Computed values

With transition-state theory on r2SCAN+rVV10, we obtain for the reaction [C2H5O]* + MoO2Cl2 → Cl* + [C2H5O]MoO2Cl at a full inhibitor layer of ethanol (bound by EtOH → C2H5O* + H*; 5.1 per nm²) on clean (001) surface of C54-TiSi2 (10 Pa gas pressure, 1.57 nm² cell) (remark: not checked against measurements; other bonds change too; the slab has a lower form; with estimated vibrations) a Arrhenius activation energy of desorption of the gaseous product (400 °C) of 0.81 eV, a log10 of the prefactor of desorption of the gaseous product in s⁻¹ (400 °C) of 19.1 and a log10 of the rate constant of desorption of the gaseous product in s⁻¹ (400 °C) of 13.0.